{"compound": "GaAl5Sb6", "space_group": "P3m1", "method": "DFT (r2SCAN)", "hole effective mass mh* harmonically averaged over directions [mₑ]": 0.169}
{"compound": "TiHfC2", "space_group": "P63mc", "method": "DFT-PBE", "hole effective mass mh* harmonically averaged over directions [mₑ]": 0.737}
{"compound": "Ruddlesden-Popper Sr2TiO4", "space_group": "#139", "system": "under an applied pressure of 6 GPa", "method": "DFT-PBEsol", "hole effective mass mh* harmonically averaged over directions [mₑ]": 1.408}
{"compound": "tetragonal NaBiTi2O6", "space_group": "#99", "method": "DFT-PBE", "remark": "doubtful: it relaxed to a cell whose proportions differ from the given one's by over 8%", "hole effective mass mh* harmonically averaged over directions [mₑ]": 1.534, "E − E(P4/mmm) [meV/atom]": -57.63}